Simulation summary

- InAl3O6 (R3): DFT (LDA) (remark: doubtful: it includes the strain energy of another functional's geometry) formation energy -2.97 eV per atom
- PdNi6In5 (Imm2), +2% biaxial strain in the (001) plane, other dimensions held: DFT-PBEsol average nearest-neighbor distance ⟨d_NN⟩ 2.584 angstrom, smallest first-neighbour distance of nickel 2.558 angstrom, d_max from Ni to its first coordination shell 2.743 angstrom
- Ta2NbN3 (R32): DFT (LDA) lowest zone-centre optic mode frequency (negative when imaginary) 224.1 1/cm
- β-Ga2O3 (C2/m), +1.2% biaxial strain in the (001) plane: HSE06@PBE calculated minimum direct band gap 3.831 eV; vs expt.: unstrained Ga2O3 (β, C2/m): smallest direct gap 4.9 eV (ARPES)